According to HSE06, an interstitial Ni atom in 4H-carborundum [P6_3mc, No. 186] (4H polytype, charge +1, spin 1/2, about Cs symmetry, nucleus: C with 4 Si at 1.85 to 2.06 Å and 1 Ni at 1.90 Å, 1.9 Å from the atom with the most spin) has a smallest-magnitude principal value of the ¹³C hyperfine tensor of 2.55 MHz, an A(¹³C) principal value (second largest in magnitude) of -2.66 MHz, a largest-magnitude principal value of the ¹³C hyperfine tensor of 43.9 MHz and a core-polarization contribution to the ¹³C isotropic hyperfine coupling constant of -17.9 MHz.